Simulation summary

## clean monoclinic HfO2(-111) surface, surface O atom (bonded to 2 Hf, and to Al of the adsorbate; level with the adsorbate-free surface's top heavy atom) beside intact adsorbed AlCl3, at a coverage of 0.76/nm²
PBEsol ΔSCF on r²SCAN+rVV10 geometries results
remark: its lab check passed, but had no case like this
O 1s core ionization energy (relative to the vacuum level of the surface with no adsorbate, calibrated using one experimental peak): 535.71 eV
E_B(O 1s) − E_B(substrate O 1s): 0.06 eV

## vacancy-compensated C-doped tetragonal ZrO2 (P42/nmc), with C on 3.12% of anion sites and vacancies on 3.12% of O sites, variable-cell relaxation to zero stress, Zr32C2O60 supercell
DFT-PBEsol results
remark: the same calculation in r2SCAN+rVV10 missed its lab check
relative energy (polar Pca2_1 phase = 0): -9.2 meV per formula unit

## V_N–2H complex near the interface of Si3N4 on the polar GaN faces, Si3N4/GaN interface #1 (Ga-polar, (0001)), 5.1 Å on the amorphous Si3N4 side
DFT-HSE06 results
remark: one site in one model; includes a wider rearrangement of the stack; its rebonding leaves an atom further out short of a bond; the passivant doesn't stay bonded at the defect; not checked against measurements
binding energy of 2 H relative to free atoms (positive = bound), in charge state +3 before and after: 6.56 eV
energy gained on binding 2 isolated hydrogen atoms, Fermi level at the VBM of GaN: 6.56 eV

## amorphous mixed oxide of indium, gallium and zinc in the atomic proportions 2:1:1, H atom (neighbours Ga at 1.63 Å (which has 3 O), In at 2.14 Å (5 O); nearest O at 2.59 and 2.60 Å) at an O vacancy holding one H (charge +1; as H on metal; the missing O was bonded to 1 In and 2 Ga; nearest metals Ga at 1.7 Å, Ga at 2.2 Å, In at 2.3 Å, In at 3.0 Å and Zn at 3.4 Å)
HSE06 on r²SCAN geometries results
remark: such values missed their lab check, which had only other elements; a learned potential made the glass
nuclear quadrupole coupling constant C_Q of ²H: 0.075 MHz
EFG tensor asymmetry: 0.17

## 4H-SiC in P6_3mc, C-Sc pair (C_i–Sc_Si), 4H polytype, charge 0, Cs symmetry, atom: the defect's C, with 1 C, 1 Si and 1 Sc as neighbours
DFT-r2SCAN results
on-site force constant along the stiffest axis (all other atoms fixed): 73.2 eV/Å²
middle eigenvalue of the on-site force-constant matrix with all other atoms held fixed: 16.2 eV/Å²
lowest eigenvalue of the single-atom Hessian (all other atoms frozen): 7.33 eV/Å²

## amorphous mixed oxide of indium, gallium and zinc in the atomic proportions 3:1:1, Zn atom (bonded to 4 O; 3.46 Å from the defect) at an O vacancy holding one H (charge -1; as H on metal; the missing O was bonded to 2 In and 1 Ga; nearest metals In at 2.0 Å, Ga at 2.2 Å, In at 2.3 Å, In at 3.4 Å and Ga at 3.6 Å)
HSE06 on r²SCAN geometries results
remark: such values missed their lab check; a learned potential made the glass; metals trap two of the electrons, and in HSE06 such forms are almost never as stable as charge +1
QCC C_Q for Zn-67: 39.5 MHz

## rutile (TiO2), Fe-for-Ti substitution (FeTi), net spin moment: 5 μB for charge -1, 4 μB for charge -2
HSE06 + one-dimensional multiphonon theory results
remark: the carrier changes its orbital on the way; depends on the cell's size; from an extrapolated curve; such values missed their lab check badly, and real capture can be far faster
direct multiphonon electron capture cross-section at 300 K, charge state -1: 8.4e-15 cm²
direct multiphonon electron capture cross-section at 150 K, charge state -1: 1.3e-14 cm²
direct multiphonon electron capture cross-section at 450 K, charge state -1: 6.2e-15 cm²
direct multiphonon rate coefficient for electron capture at T = 300 K into the defect with initial charge q = -1: 1e-07 cm³/s
local Arrhenius activation energy of the electron-capture cross-section σ_n at about 300 K, trap charge -1 before capture: -0.02 eV

## Cl transfer to the surface (SiCl2* → SiCl* + Cl*) on the Si-terminated Mo3Si(110) slab with a preadsorbed N layer of 14.8 atoms nm⁻², periodic surface cell of 1.35 square nanometres
harmonic transition-state theory on RPBE//rev-vdW-DF2 results
remark: the surface itself rearranges; the layer has a lower arrangement that the search missed; may include a further rebuilding of the surface
log10(k_f/s⁻¹) at 200 °C: 5.3
log10(k_f/s⁻¹) at 300 °C: 6.6
log10(k_f/s⁻¹) at 400 °C: 7.5